We ran r2SCAN+rVV10 on Ac$_2$Ni$_2$Br in R$\bar{3}$m and found that its (ρλ)_max (worst transport axis) is 73.7 ×10⁻¹⁶ Ω m².
We ran DFT-r2SCAN on Lu$_2$Os$_2$Si$_2$C in C2/m and found that its (ρλ)_max (worst transport axis) is 32.8 ×10⁻¹⁶ Ω m².